{"compound": "Al 2-atom cluster supported on TiN(111) with a complete F layer occupying the next layer of N sites", "system": "lowest-energy geometry found, no chemical reaction with the support", "method": "RPBE", "remark": "the same calculation in r2SCAN+rVV10 missed its lab check; the intact adatom is only metastable; rests on an intact structure that is metastable against reacting with the surface; an idealized termination", "energy released per atom when isolated adatoms aggregate into the cluster (positive if exothermic) [eV]": -0.06, "binding energy of one atom to the rest of the adsorbed cluster, relative to an isolated adatom (positive if bound) [eV]": -0.11}
{"compound": "2-atom niobium cluster on the (111) surface of iridium", "system": "lowest-energy geometry found, no chemical reaction with the support", "method": "r2SCAN+rVV10", "remark": "this method missed its lab check", "energy released per atom when isolated adatoms aggregate into the cluster (positive if exothermic) [eV]": -0.27, "binding energy of one atom to the rest of the adsorbed cluster, relative to an isolated adatom (positive if bound) [eV]": -0.53, "formation energy per atom relative to the bulk metal [eV]": -0.06, "cluster binding energy per atom with respect to atoms in vacuum (> 0 if bound) [eV]": 6.82}
{"compound": "a 5-atom Pd cluster on Al(111)", "system": "lowest form found, unreacted with the surface", "method": "DFT (PBEsol)", "remark": "the same calculation in r2SCAN+rVV10 missed its lab check; a larger cell may hold a lower, longer shape; rests on an intact structure that is metastable against reacting with the surface", "energy released per atom when isolated adatoms aggregate into the cluster (positive if exothermic) [eV]": 0.22, "binding energy of one atom to the rest of the adsorbed cluster, relative to an isolated adatom (positive if bound) [eV]": 0.32, "formation energy per atom relative to the bulk metal [eV]": -0.45, "cluster binding energy per atom with respect to atoms in vacuum (> 0 if bound) [eV]": 4.90, "reaction energy for dissociation into adsorbed fragments of 3 and 2 atoms [eV]": 0.43}
{"compound": "a 6-atom Rh cluster on α-cristobalite SiO2(101) with 4.9 NH2 per nm²", "system": "lowest form found, unreacted with the surface", "method": "HSE06+D3(BJ)//r2SCAN+rVV10", "remark": "the same calculation in r2SCAN+rVV10 missed its lab check; may include a change of the surface itself; the surface is metastable, as it has a lower form", "energy released per atom when isolated adatoms aggregate into the cluster (positive if exothermic) [eV]": 0.69, "cluster binding energy per atom with respect to atoms in vacuum (> 0 if bound) [eV]": 2.70}
{"compound": "In_3 supported on non-terminated Si(100) with a p(2×2) buckled-dimer structure", "system": "lowest-energy geometry found, no chemical reaction with the support", "method": "rev-vdW-DF2", "remark": "the same calculation in r2SCAN+rVV10 missed its lab check", "energy released per atom when isolated adatoms aggregate into the cluster (positive if exothermic) [eV]": 0.22, "binding energy of one atom to the rest of the adsorbed cluster, relative to an isolated adatom (positive if bound) [eV]": 0.56, "cluster binding energy per atom with respect to atoms in vacuum (> 0 if bound) [eV]": 2.81}
{"compound": "3-atom rhenium cluster on the (110) surface of tantalum", "system": "lowest-energy geometry found, no chemical reaction with the support", "method": "DFT (PBEsol)", "remark": "the same calculation in r2SCAN+rVV10 missed its lab check", "energy released per atom when isolated adatoms aggregate into the cluster (positive if exothermic) [eV]": 0.14, "binding energy of one atom to the rest of the adsorbed cluster, relative to an isolated adatom (positive if bound) [eV]": 0.44, "formation energy per atom relative to the bulk metal [eV]": 1.03, "cluster binding energy per atom with respect to atoms in vacuum (> 0 if bound) [eV]": 7.76}
{"compound": "a 2-atom Mg cluster on Ag(111)", "system": "lowest form found, unreacted with the surface", "method": "RPBE", "remark": "the same calculation in r2SCAN+rVV10 missed its lab check", "energy released per atom when isolated adatoms aggregate into the cluster (positive if exothermic) [eV]": 0.07, "binding energy of one atom to the rest of the adsorbed cluster, relative to an isolated adatom (positive if bound) [eV]": 0.13, "formation energy per atom relative to the bulk metal [eV]": 0.37, "cluster binding energy per atom with respect to atoms in vacuum (> 0 if bound) [eV]": 0.96}
{"compound": "Re 3-atom cluster on the bare (001) face of tetragonal W2N (β-Mo2N-type)", "system": "most stable isomer identified, with any surface reaction", "method": "DFT (PBEsol)", "remark": "the same calculation in r2SCAN+rVV10 missed its lab check; it reacts with the surface, and a lower structure may well be missing; the surface is metastable, as it has a lower form", "energy released per atom when isolated adatoms aggregate into the cluster (positive if exothermic) [eV]": 0.35, "formation energy per atom relative to the bulk metal [eV]": 0.64, "cluster binding energy per atom with respect to atoms in vacuum (> 0 if bound) [eV]": 8.15}
{"compound": "a 2-atom Rh cluster on Ge(100)-(2×1), with one H on each dimer atom", "system": "lowest form found, including any reaction with the surface", "method": "DFT (PBEsol)", "remark": "the same calculation in r2SCAN+rVV10 missed its lab check; an atom lies within the surface; the lowest form lies wholly beneath the top layer; it reacts with the surface, and a lower structure may well be missing", "energy released per atom when isolated adatoms aggregate into the cluster (positive if exothermic) [eV]": 0.76, "formation energy per atom relative to the bulk metal [eV]": 0.67}
{"compound": "3-atom zinc cluster on the (100) surface of copper", "system": "lowest-energy geometry found, no chemical reaction with the support", "method": "DFT (PBEsol)", "remark": "the same calculation in r2SCAN+rVV10 missed its lab check", "energy released per atom when isolated adatoms aggregate into the cluster (positive if exothermic) [eV]": 0.10, "binding energy of one atom to the rest of the adsorbed cluster, relative to an isolated adatom (positive if bound) [eV]": 0.16, "formation energy per atom relative to the bulk metal [eV]": -0.15, "cluster binding energy per atom with respect to atoms in vacuum (> 0 if bound) [eV]": 1.73}
{"compound": "a 5-atom Zn cluster on Rh(111)", "system": "lowest form found, unreacted with the surface", "method": "r2SCAN+rVV10", "remark": "this method missed its lab check; a larger cell may hold a lower, longer shape; the slab's magnetism may be an artefact", "energy released per atom when isolated adatoms aggregate into the cluster (positive if exothermic) [eV]": 0.16, "binding energy of one atom to the rest of the adsorbed cluster, relative to an isolated adatom (positive if bound) [eV]": 0.33, "formation energy per atom relative to the bulk metal [eV]": -0.58, "cluster binding energy per atom with respect to atoms in vacuum (> 0 if bound) [eV]": 2.26, "reaction energy for dissociation into adsorbed fragments of 3 and 2 atoms [eV]": 0.39}
{"compound": "6-atom Nb cluster on hydroxylated monoclinic HfO2(-111), with 2.3 terminal OH and 2.3 bridging OH per nm²", "system": "lowest-energy geometry found, no chemical reaction with the support", "method": "HSE06+D3(BJ)//r2SCAN+rVV10", "remark": "the same calculation in r2SCAN+rVV10 missed its lab check; rests on an intact structure that is metastable against reacting with the surface; the program warned about an electronic state", "energy released per atom when isolated adatoms aggregate into the cluster (positive if exothermic) [eV]": 1.84, "cluster binding energy per atom with respect to atoms in vacuum (> 0 if bound) [eV]": 4.64, "reaction energy for dissociation into adsorbed fragments of 4 and 2 atoms [eV]": 2.78}